Calculated properties

rhombohedral K2ZrB2O6 (#166), neodymium-on-potassium substitution (Nd(K))
functional: r²SCAN with HSE06 band edges
remark: further charges may be stable
non-4f unpaired-electron count for net charge +2: 0.00
non-4f unpaired-electron count for net charge +1: 1
non-4f unpaired-electron count for net charge 0: 0.00

tetragonal UNa2F8 (#139), samarium-on-sodium substitution (Sm(Na))
functional: r²SCAN with HSE06 band edges
remark: further charges may be stable
non-4f unpaired-electron count for net charge +2: 0.00
non-4f unpaired-electron count for net charge +1: 1
non-4f unpaired-electron count for net charge 0: 2

monoclinic samarium(III) iodate (#14), calcium-on-samarium substitution (Ca(Sm))
functional: r²SCAN with HSE06 band edges
non-4f unpaired-electron count for net charge +1: 0.00
non-4f unpaired-electron count for net charge 0: 1
non-4f unpaired-electron count for net charge -1: 0.00

tetragonal ordered MgTe0.5Se0.5 (#122), neodymium-on-magnesium substitution (Nd(Mg))
functional: r²SCAN+rVV10 with HSE06 band edges
remark: further charges may be stable
non-4f unpaired-electron count for net charge +1: 0.00
non-4f unpaired-electron count for net charge 0: 1

tantalum palladium selenide Ta2Pd3Se8 (Pbam), erbium substituting for palladium, 4g site at (0.14, 0.28, 0)
functional: r²SCAN with HSE06 band edges
non-4f unpaired-electron count for net charge +1: 0.00
non-4f unpaired-electron count for net charge 0: 1

monoclinic Li6HoB3O9 (#14), lithium-on-holmium antisite (Li(Ho))
functional: r²SCAN with HSE06 band edges
remark: further charges may be stable
non-4f unpaired-electron count for net charge -1: 1
non-4f unpaired-electron count for net charge -2: 0.00

β-PtO2 (Pnnm), Sm on Pt's site
functional: r²SCAN with HSE06 band edges
non-4f unpaired-electron count for net charge 0: 1
non-4f unpaired-electron count for net charge -1: 0.00

RbDyS2 (R-3m), interstitial Dy
functional: r²SCAN+rVV10 with HSE06 band edges
non-4f unpaired-electron count for net charge +3: 0.00
non-4f unpaired-electron count for net charge +2: 1
non-4f unpaired-electron count for net charge +1: 2
non-4f unpaired-electron count for net charge 0: 3